DFT results

Compound  Space group  Functional  Result
KBa4Np3O12  R-3  r²SCAN+U  magnetisation 0.20 T
Sc3P2  Pnma  r2SCAN  magnetisation 0.11 T; spin polarisation at Fermi level -14 %
Li3CuF6  Pna21  r2SCAN  magnetisation 0.24 T
Fe2Pt3Cu  P4/mmm  r2SCAN  magnetisation 1.04 T; spin polarisation at Fermi level -50 %